formula, case, functional, remark, ¹⁷O NMR quadrupolar coupling parameter C_Q [MHz], EFG tensor asymmetry
a-InGaZnO (In:Ga:Zn = 2:1:1), "O atom (neighbours Ga at 1.85 Å (which has 4 O), Ga at 1.97 Å (5 O), In at 2.13 Å (6 O); 2.36 Å from the defect) at an O vacancy holding one H (charge +1; as H on metal; the missing O was bonded to 2 Ga and 1 Zn; nearest metals Ga at 1.9 Å, Zn at 1.9 Å, Ga at 2.4 Å, Ga at 2.4 Å and Ga at 3.4 Å)", HSE06 on r2SCAN geometries, such values missed their lab check; a learned potential made the glass, 5.09, 0.56
reduced-density amorphous InGaZnO4 (ρ = 4.75 g cm⁻³), "O atom (bonded to 2 Ga and 1 Zn; 3.48 Å from the defect) at interstitial H (charge +1; as a hydroxyl; nearest metals Ga at 2.3 Å, Ga at 2.6 Å, In at 2.7 Å, Ga at 2.9 Å and Ga at 3.1 Å)", DFT-r2SCAN, such values missed their lab check; a learned potential made the glass; includes a lasting rearrangement of the glass, 6.09, 0.50